DFT results

amorphous In-Ga-Zn-O (In:Ga:Zn = 4:2:3), O atom (bonded to 2 In, 1 Ga and 1 Zn at 1.87 to 2.30 Å), no defects, quench #6 by HSE06 on r²SCAN geometries (remark: such values missed their lab check; a learned potential made the glass) → ¹⁷O quadrupole coupling C_Q (eQV_zz/h) -2.04 MHz
the reaction MoOCl4* → MoOCl3* + Cl* on Mo(321) precovered with 10.8 H per nm², 1.11 nm² cell by harmonic transition-state theory on RPBE//rev-vdW-DF2 (remark: may be too fast, as any rise to the separated fragments isn't counted) → log10(s_r) at 300 °C, with s_r the reactive sticking coefficient without blocking by the layer 0.0
amorphous InGaZnO4 of low density (5.53 g/cm³), O atom (bonded to 3 In and 1 Zn at 1.97 to 2.24 Å), defect-free, quenched sample 7 by LAK on r²SCAN geometries (remark: such values missed their lab check; a learned potential made the glass) → ¹⁷O quadrupole coupling C_Q (eQV_zz/h) -2.01 MHz
*NHN → *N2 + *H on the Hf/N-terminated HfN(100) facet by harmonic transition-state theory on RPBE//rev-vdW-DF2 (remark: the program warned about an electronic state) → log10 of the forward rate constant in s⁻¹ at 200 °C 4.8, log10 of the forward rate constant in s⁻¹ at 300 °C 6.3, log10 of the forward rate constant in s⁻¹ at 400 °C 7.3, base-10 logarithm of the per-site reverse rate constant in s⁻¹ at 300 °C and unit coverages -1.5
3C-SiC (F-43m) with B on 3.7% of the Si sites (1.8×10²¹ cm⁻³), periodic array of neutral dopants, at the undoped r2SCAN lattice, no spin-orbit coupling by TASK on r²SCAN geometries (remark: not checked against measurements) → Fermi level depth below the valence band maximum (undoped host, rigid-band approximation, same hole concentration) 0.187 eV, Fermi-level DOS of the undoped crystal in the rigid-band approximation (RBA) at the same hole density p 1.3e+22 per eV per cm³
hydroxylated α-Al2O3 (0001) facet with bridge-bonded OH at a surface concentration of 15.3/nm², surface O atom (bonded to H and 2 Al, and to Mg of the adsorbate; 0.1 Å above the adsorbate-free surface's top heavy atom; one of 2 alike) beside the adsorbed product of the step O-H* + MgCp2 → O-Mg(C5H5)* + CpH, adsorption density 0.73 nm⁻² by PBEsol ΔSCF on r²SCAN+rVV10 geometries (remark: its lab check passed, but had no case like this; the product may have lower forms) → O 1s core ionization energy (relative to the vacuum level of the surface with no adsorbate, calibrated using one experimental peak) 536.32 eV, O 1s chemical shift referenced to the substrate's own O 1s line 1.98 eV
Al-terminated CsCl-type NiAl(100) with an ordered adlayer of one H atom per primitive surface cell, (1×1) slab by PBEsol + Boltzmann transport (remark: the same calculation in r2SCAN missed its lab check on pure metals; the layer's order was imposed; the layer has no moiré or disorder to scatter from) → 1 − p, with p the Fuchs specularity parameter (0 for specular reflection) 0.011, (ρ − ρ_bulk)·d per surface of a thick film 0.13 μΩ cm nm
gaseous (di-sec-butylamino)silane (SiH3(NsBu2)), Si atom (bonded to 3 H and N), in the isolated-molecule limit by HSE06 ΔSCF on r²SCAN+rVV10 geometries → Si 2p3/2 binding energy (referenced to the vacuum level, calibrated to one measured line) 106.37 eV, Si 2p3/2 binding energy shift relative to Si bonded to 4 H in gas-phase SiH4 -0.73 eV
oxidative addition (OA) reaction between gaseous Ru(dmbd)(CO)2 and H2O that produces gaseous RuH(dmbd)(OH)(CO)2, dmbd: 2,3-dimethylbutadiene by r²SCAN-D4//ωB97X-D3(BJ) (remark: the same calculation in ωB97M-V missed its lab check on transition metals' reaction enthalpies; a species has a lower, rearranged form) → enthalpy change from reactants to products at 298 K -2.4 kJ mol⁻¹
4H-SiC (space group P63mc), interstitial Zn by HSE06 (remark: a further charge may be stable; a lower state may be missing; this method missed its lab check) → most positive stable charge state 2 e, lowest charge state that is stable 0.00 e
an antiparallel bilayer of SnS2 on H-MoTe2 in AbA CbA stacking, sites lettered from the bottom, anions in capitals, strained to a common lattice by optB86b-vdW (remark: not checked against measurements) → VB edge position relative to E_vac on the upper side -5.361 eV, conduction band edge with respect to the vacuum level above the slab -5.204 eV
bond scission in a free InCl3(PH3) molecule to form InCl3 and PH3 by B2GP-PLYP-D3(BJ)//ωB97X-D3(BJ) (remark: not checked against measurements) → bond dissociation energy at 0 K 0.79 eV